First-principles data

CsHgMoS4 (F-43m, No. 216) was studied in DFT-r2SCAN, where its density of states N(E) averaged over approximately E_F ± 0.2 eV equals 0.571 states/eV per atom.